Simulation summary

[r2SCAN+rVV10] Hf₂ZrS₆ (#12): square root of the per-axis mean-square displacement (MSD) of Hf at 0 K = 0.035 Å, square root of the per-axis mean-square displacement (MSD) of Zr at 0 K = 0.042 Å, square root of the per-axis mean-square displacement (MSD) of S at 0 K = 0.049 Å
[r2SCAN+rVV10] ZrP2S7 (Fddd): square root of the per-axis mean-square displacement (MSD) of Zr at 0 K = 0.039 Å, square root of the per-axis mean-square displacement (MSD) of P at 0 K = 0.048 Å, square root of the per-axis mean-square displacement (MSD) of S at 0 K = 0.055 Å
[DFT-r2SCAN] Ca₄Nb₂O₉ (#14): square root of the per-axis mean-square displacement (MSD) of Ca at 0 K = 0.049 Å, square root of the per-axis mean-square displacement (MSD) of Nb at 0 K = 0.033 Å, square root of the per-axis mean-square displacement (MSD) of O at 0 K = 0.059 Å
[r2SCAN+U] Ni₃TeO₆ (#146): square root of the per-axis mean-square displacement (MSD) of Ni at 0 K = 0.038 Å, square root of the per-axis mean-square displacement (MSD) of Te at 0 K = 0.027 Å, square root of the per-axis mean-square displacement (MSD) of O at 0 K = 0.051 Å
[DFT-r2SCAN] alpha-Li₇VN₄: square root of the per-axis mean-square displacement (MSD) of Li at 0 K = 0.081 Å, square root of the per-axis mean-square displacement (MSD) of V at 0 K = 0.035 Å, square root of the per-axis mean-square displacement (MSD) of N at 0 K = 0.055 Å
[DFT-r2SCAN] Gd4Al4O11 (Pm): square root of the per-axis mean-square displacement (MSD) of Gd at 0 K = 0.031 Å, square root of the per-axis mean-square displacement (MSD) of Al at 0 K = 0.042 Å, square root of the per-axis mean-square displacement (MSD) of O at 0 K = 0.053 Å
[DFT-r2SCAN] C1b MnNiSb: square root of the per-axis mean-square displacement (MSD) of Mn at 0 K = 0.044 Å, square root of the per-axis mean-square displacement (MSD) of Ni at 0 K = 0.041 Å, square root of the per-axis mean-square displacement (MSD) of Sb at 0 K = 0.034 Å
[r2SCAN+rVV10] BaSrMgSe₃ (#62): square root of the per-axis mean-square displacement (MSD) of Ba at 0 K = 0.040 Å, square root of the per-axis mean-square displacement (MSD) of Sr at 0 K = 0.046 Å, square root of the per-axis mean-square displacement (MSD) of Mg at 0 K = 0.057 Å, square root of the per-axis mean-square displacement (MSD) of Se at 0 K = 0.046 Å
[DFT-r2SCAN] ScGa₇N₈ (#8): square root of the per-axis mean-square displacement (MSD) of Sc at 0 K = 0.040 Å, square root of the per-axis mean-square displacement (MSD) of Ga at 0 K = 0.035 Å, square root of the per-axis mean-square displacement (MSD) of N at 0 K = 0.049 Å
[DFT-r2SCAN] SrPdP (#194): square root of the per-axis mean-square displacement (MSD) of Sr at 0 K = 0.043 Å, square root of the per-axis mean-square displacement (MSD) of Pd at 0 K = 0.041 Å, square root of the per-axis mean-square displacement (MSD) of P at 0 K = 0.054 Å
[DFT-r2SCAN] La₄Cu₆MnS₁₀ (#2): square root of the per-axis mean-square displacement (MSD) of La at 0 K = 0.036 Å, square root of the per-axis mean-square displacement (MSD) of Cu at 0 K = 0.053 Å, square root of the per-axis mean-square displacement (MSD) of Mn at 0 K = 0.058 Å, square root of the per-axis mean-square displacement (MSD) of S at 0 K = 0.051 Å
[DFT-r2SCAN] ZrFeRhAl (F-43m): square root of the per-axis mean-square displacement (MSD) of Zr at 0 K = 0.032 Å, square root of the per-axis mean-square displacement (MSD) of Fe at 0 K = 0.039 Å, square root of the per-axis mean-square displacement (MSD) of Rh at 0 K = 0.033 Å, square root of the per-axis mean-square displacement (MSD) of Al at 0 K = 0.048 Å